Calculated properties

Ge(110) terminated with one F per outermost Ge atom, etch step F(g) → F (on its neighbour Ge), with the surface's Ge-Ge parted (the first reaction of F• near the Ge-Ge chain bond of (*Ge)(*GeF)2GeF), 1.36 nm² cell
functional: r2SCAN+rVV10
bond length of the newly formed Ge–F bond in the product state: 1.71 Å

Si0.5Ge0.5(100)-(2×1) slab with every dimer atom bonded to a single F, etch step F(g) → F (on its neighbour Ge), with none of the surface's bonds parted, though Ge-Ge is stretched to 3.0 Å (the first reaction of F• near the Si-Ge back bond of (*Ge)2(*GeF)SiF), near the site: one Ge atom starts bonded to Si at 2.38, Ge at 2.44, Ge at 2.45, Ge at 2.45 Å, 1.22 nm² cell
functional: r2SCAN+rVV10
remark: its electronic state is in doubt; one random arrangement of the alloy
bond length of the newly formed Ge–F bond in the product state: 1.82 Å